LAK on r²SCAN geometries predicts that an O atom (bonded to 1 In, 2 Ga and 1 Zn; 3.13 Å from the defect) at interstitial H (charge -1; as a hydroxyl; nearest metals Zn at 2.3 Å, Zn at 2.6 Å, In at 2.9 Å, In at 3.0 Å and In at 3.3 Å) in amorphous InGaZnO4 of low density (5.24 g/cm³) (remark: such values missed their lab check; a learned potential made the glass; metals trap two of the electrons, and in HSE06 such forms are almost never as stable as charge +1) has a ¹⁷O C_Q of 1.14 MHz.